{"formula": "clean TiN(100) vs. amorphous Si3N4 (4.3 NH2/nm², 4.3 NH/nm²)", "case": "initial uptake of tricarbonyl(trimethylenemethane)ruthenium after the inhibitor ethanol (100 Pa; a layer with a one-molecule gap in each cell wherever it stays), precursor partial pressure 10 Pa", "xc": "transition-state theory on rev-vdW-DF2//r²SCAN+rVV10 (no better than guessing on published processes)", "remark": "this method missed its lab check on sticking probabilities; first steps on ideal surfaces, not a film's selectivity; one patch of a glass that a learned potential made; the limits are for a further step that takes 1 s or no time; the slab has a lower form; this approach missed its lab check on selectivity; uptake on Si3N4 is rough; uptake on TiN(100) may be too low", "lower bound of log10 of the TiN(100)-to-Si3N4 uptake-rate ratio at 150 °C": -23.2, "lower bound of log10 of the TiN(100)-to-Si3N4 uptake-rate ratio at 250 °C": -21.3, "lower bound of log10 of the TiN(100)-to-Si3N4 uptake-rate ratio at 350 °C": -19.9, "upper bound on log10(r_TiN(100)/r_Si3N4) at 150 °C": -9.1, "upper bound on log10(r_TiN(100)/r_Si3N4) at 250 °C": -6.4, "upper bound on log10(r_TiN(100)/r_Si3N4) at 350 °C": -5.7}